{"formula": "Ti3HfN4", "sg": "R-3m", "case": "zirconium atom occupying a titanium lattice site (site 2 of 2), substitution level 1/12", "xc": "GGA-PBEsol", "D(E) averaged from about 0.4 eV below to about 0.4 eV above EF [states/eV per atom]": 0.383}
{"formula": "Ti3NbO8", "sg": "Cmmm", "case": "neutral titanium vacancy (site 2 of 2), cell size N_atoms = 24", "xc": "GGA-PBEsol", "D(E) averaged from about 0.4 eV below to about 0.4 eV above EF [states/eV per atom]": 0.360}
{"formula": "NbSiC2", "sg": "P3m1", "case": "bismuth atom occupying a silicon lattice site (site 2 of 3), x_Bi = 16.7%", "xc": "GGA-PBE", "D(E) averaged from about 0.4 eV below to about 0.4 eV above EF [states/eV per atom]": 0.301}
{"formula": "Ta3Ge4Si2", "sg": "C222", "xc": "SCAN", "D(E) averaged from about 0.4 eV below to about 0.4 eV above EF [states/eV per atom]": 0.308}
{"formula": "ZnLi2Si3", "sg": "Cm", "xc": "optB88-vdW", "D(E) averaged from about 0.4 eV below to about 0.4 eV above EF [states/eV per atom]": 0.159}
{"formula": "AgNi3Al4", "sg": "R-3m", "xc": "r²SCAN", "D(E) averaged from about 0.4 eV below to about 0.4 eV above EF [states/eV per atom]": 0.412}
{"formula": "D019 YAl3", "sg": "P63/mmc", "xc": "LAK", "D(E) averaged from about 0.4 eV below to about 0.4 eV above EF [states/eV per atom]": 0.305}
{"formula": "Hf2CN", "sg": "R-3m", "case": "neutral N-on-C antisite, 28-atom cell", "xc": "r²SCAN", "D(E) averaged from about 0.4 eV below to about 0.4 eV above EF [states/eV per atom]": 0.222}
{"formula": "FeLaSi", "sg": "P4/nmm", "case": "neutral carbon at an interstitial site, cell size N_atoms = 24", "xc": "GGA-PBE", "D(E) averaged from about 0.4 eV below to about 0.4 eV above EF [states/eV per atom]": 0.876}
{"formula": "CSi3", "sg": "R-3m", "xc": "GGA-PBE", "remark": "doubtful", "D(E) averaged from about 0.4 eV below to about 0.4 eV above EF [states/eV per atom]": 0.186}
{"formula": "Pd6SiGe2", "sg": "P-6", "xc": "GGA-PBEsol", "D(E) averaged from about 0.4 eV below to about 0.4 eV above EF [states/eV per atom]": 0.217, "Pd2Ge–Pd2Si mixing energy (P-62m endmembers as reference) [meV atom⁻¹]": 6.626}
{"formula": "AlPt2Ti2As", "sg": "Pmn21", "case": "neutral arsenic-on-aluminum antisite, cell size N_atoms = 24", "xc": "GGA-PBEsol", "remark": "doubtful: the average over energy may be far from the value at the Fermi level itself, and can even change the other way", "D(E) averaged from about 0.4 eV below to about 0.4 eV above EF [states/eV per atom]": 0.582}